DFT results

r2SCAN+rVV10 predicts that a loss peak (mostly the O-H stretch of OH bonded to Hf; the lower in wavenumber of 2 such) in the infrared difference spectrum (after less before, reacting groups only, field normal to the surface, 20 cm-1 line width) of the step Hf-O-H* + Hf(NMe2)4 → Hf-O-Hf(NMe2)3* + HNMe2 (earlier: HfCl4 binds at O-H and loses Cl as HCl, then H2O replaces the grafted group's Cl with OH, releasing HCl (three times)) on α-cristobalite SiO2(101) with 4.9 single silanols per nm² (1.6 nm² cell) (remark: such values missed their lab check in r2SCAN+rVV10; the product may have lower forms) has a harmonic wavenumber of 3807 cm^-1.